{"formula": "substitutional nitrogen impurity (N_O) in low-density (5.24 g cm⁻³) amorphous InGaZnO4", "case": "on a threefold-coordinated O site with Ga (1.82, 1.89 Å) and Zn (2.03 Å) neighbors in the pristine host", "xc": "HSE06 (relaxed in HSE06)", "remark": "a learned potential made the glass; not checked against measurements, and a related check on crystals missed; the RPA puts such levels lower in energy; one site in one model", "transition level below conduction band (+1/-1) [eV]": 1.20}